At the r2SCAN level, the (110) surface of ScNiCu in I4mm (6.8 Å film) shows a density of states N(E) averaged over approximately E_F ± 0.2 eV of 0.644 states/eV per atom.

At the r2SCAN+SOC level, the (11-20) surface of Be2Hf in P6/mmm (7.5 Å film) shows a density of states N(E) averaged over approximately E_F ± 0.2 eV of 0.870 states/eV per atom.

At the PBEsol level, the Pd5Sc4Ca (110) surface in P4/mmm, no. 123 (9.4-Å-thick slab) shows a density of states N(E) averaged over approximately E_F ± 0.2 eV of 0.619 states/eV per atom.

At the HSE12 level, LaCoPdP2 in P4/nmm shows a density of states N(E) averaged over approximately E_F ± 0.2 eV of 0.243 states/eV per atom.

According to HSE06, the In3CuPt2La3 (10-10) surface in P-62m, no. 189 (20.0-Å-thick slab) has a density of states N(E) averaged over approximately E_F ± 0.2 eV of 0.548 states/eV per atom.

At the WC level, the BiPd2Sr (010) surface in Pna2_1, no. 33 (9.7-Å-thick slab) shows a density of states N(E) averaged over approximately E_F ± 0.2 eV of 0.520 states/eV per atom.

At the optPBE-vdW level, the AlSr6Sb2 (10-10) surface in P-62m, no. 189 (22.4-Å-thick slab) shows a density of states N(E) averaged over approximately E_F ± 0.2 eV of 0.659 states/eV per atom.

At the HSE06 level, the PdCo3Fe4 (100) surface in I4/mmm, no. 139 (9.6-Å-thick slab) shows a density of states N(E) averaged over approximately E_F ± 0.2 eV of 0.251 states/eV per atom, a spin polarization around the Fermi energy of 9.26 % and a largest single-site spin moment (m_max) of 3.415 Bohr magnetons.

At the optB86b-vdW level, Sn2ZnHf6 in P-62m, no. 189 shows a density of states N(E) averaged over approximately E_F ± 0.2 eV of 0.814 states/eV per atom.

At the HSE06 level, the ZrScS (100) surface in P4/nmm, no. 129 (7.2-Å-thick slab) shows a density of states N(E) averaged over approximately E_F ± 0.2 eV of 0.797 states/eV per atom.

According to SOGGA, a (100) film of SnTe5 (thickness ~11 Å, Se replacing the outermost Te atoms) has a density of states N(E) averaged over approximately E_F ± 0.2 eV of 0.525 states/eV per atom.

At the r2SCAN+SOC level, SnCu3 in I4/mmm, no. 139 shows a density of states N(E) averaged over approximately E_F ± 0.2 eV of 0.224 states/eV per atom and an average Fermi velocity of 10.18 10⁵ m/s.